Simulation summary

Tl4Ta2S11 (space group P-1); BLYP (remark: it relaxed far from the starting structure); calculated Eg (direct) 1.64 eV
defect stannite HgIn2Te4; r2SCAN meta-GGA; calculated Eg (direct) 0.87 eV [experimental value: band gap = 0.9 eV (defect stannite, single crystal, 300 K, direct, E perpendicular to c, electroreflectance)]
orthoferrite SmFeO3 (space group Pnma); HSE06 hybrid DFT (remark: 4f levels left out); calculated Eg (direct) 3.62 eV [experimental value: optical gap = 2.06 eV]
α-CdO4S; HSEsol; calculated Eg (direct) 5.63 eV